Task: estimate the PW6B95-D3(BJ)//ωB97X-D3(BJ) result for an intermediate of the gas-phase oxidative addition Ir(hfac)(CO) + CH4 → IrH(hfac)(CH3)(CO) (singlet, with both the old and the new bonds; hfac: hexafluoroacetylacetonate) (remark: not checked against measurements).
Answer: enthalpy at 298 K relative to the separated reactants -87.7 kJ/mol